First-principles data

Task: estimate the DFT (LDA) result for a bilayer of GaSe-type GaInS2 (S-Ga-In-S from the bottom) on HfSe2 in AbC CbbC stacking (sites lettered from the bottom, anions in capitals, strained to a common lattice) (remark: not checked against measurements).
Answer: energy relative to AbC AccA stacking 69.58 meV per unit cell, d_int (distance between the layers' facing atomic planes) 3.598 Å and ΔV (top vacuum − bottom vacuum) -209.8 mV

Q: What does r2SCAN+rVV10 give for an antiparallel bilayer of GaSe-type InS on SnSe2 with its upper layer shifted 1/6 of the cell's long diagonal from AbC CbbC stacking (sites lettered from the bottom, anions in capitals, strained to a common lattice, AbC AccA is at 1/3) (remark: not checked against measurements)?
A: The energy relative to AbC AccA stacking is 49.94 meV per unit cell, the d_int (distance between the layers' facing atomic planes) is 3.502 Å and the ΔV (top vacuum − bottom vacuum) is 8.4 mV.

Task: estimate the optB86b-vdW result for a bilayer of GaSe-type GaInSe2 (Se-In-Ga-Se from the bottom) on ZrSe2 in AbC BaaB stacking (sites lettered from the bottom, anions in capitals, strained to a common lattice) (remark: not checked against measurements; sensitive to the choice of valence shells).
Answer: energy relative to AbC AccA stacking 16.88 meV per unit cell and d_int (distance between the layers' facing atomic planes) 3.125 Å

Q: What does optB86b-vdW give for InS/ZrSe2 bilayer with InS in the GaSe structure on top, antiparallel, AbC BaaB stacking (sites lettered from the bottom, anions in capitals, strained to a common lattice) (remark: not checked against measurements; sensitive to the choice of valence shells)?
A: The energy relative to AbC AccA stacking is 13.08 meV per unit cell and the d_int (distance between the layers' facing atomic planes) is 3.053 Å.